DFT results

compound & space group & case & theory & remark & result \\
\hline
MgZn$_2$O$_3$ & P3m1 & -3% biaxial strain in the (10-10) plane & PBEsol & - & lattice constant c 15.05 Å; density 4.872 g/cm³; mean distance to the nearest neighbour 1.956 Å; shortest distance from O to its first shell of neighbours 1.945 Å; longest distance from O to its first shell of neighbours 1.982 Å; strain normal to the (10-10) plane 3.357 % \\
rhombohedral indium gallium aluminum oxide (InGaAl2O6) & R3 & uniaxial [1-100] strain of +4.5% & PBE & - & lattice constant c 13.64 Å; density 5.387 g/cm³; mean distance to the nearest neighbour 1.925 Å; shortest distance from O to its first shell of neighbours 1.869 Å; longest distance from O to its first shell of neighbours 2.303 Å; mean transverse strain -1.206 % \\
GeSiO$_4$ & P321 & +2% uniaxial strain along [0001] & PBEsol & doubtful & lattice constant c 9.156 Å; mean distance to the nearest neighbour 1.685 Å \\
BaSrO$_2$ & R$\bar{3}$m & -3.6% biaxial strain in the (11-20) plane & PBEsol & - & lattice constant c 17.85 Å; density 5.898 g/cm³; mean distance to the nearest neighbour 2.534 Å; shortest distance from Ba to its first shell of neighbours 2.638 Å; longest distance from Ba to its first shell of neighbours 2.707 Å; strain normal to the (11-20) plane 2.991 % \\
Fe$_2$Ni$_5$ & R$\bar{3}$m & -0.75% biaxial strain in the (11-20) plane & PBEsol & - & lattice constant c 42.22 Å; density 9.146 g/cm³; mean distance to the nearest neighbour 2.438 Å; shortest distance from Fe to its first shell of neighbours 2.444 Å; longest distance from Fe to its first shell of neighbours 2.557 Å; strain normal to the (11-20) plane 0.618 % \\
Ag$_2$Li$_4$BiSb & P4/nmm & +0.5% uniaxial strain along [100] & PBEsol & - & lattice constant c 15.06 Å; density 6.713 g/cm³; mean distance to the nearest neighbour 2.859 Å; shortest distance from Bi to its first shell of neighbours 2.903 Å; longest distance from Bi to its first shell of neighbours 3.071 Å; mean transverse strain -0.171 % \\
LaLuO$_2$S & P3m1 & +1.5% biaxial strain in the (0001) plane & PBE & doubtful & lattice constant c 7.904 Å; shortest distance from O to its first shell of neighbours 1.962 Å \\
In$_2$PAs & I$\bar{4}$2d & +2.4% biaxial strain in the (100) plane & PBEsol & - & lattice constant c 12.24 Å; density 5.101 g/cm³; mean distance to the nearest neighbour 2.590 Å; shortest distance from P to its first shell of neighbours 2.570 Å; longest distance from P to its first shell of neighbours 2.572 Å; strain normal to the (100) plane -2.708 % \\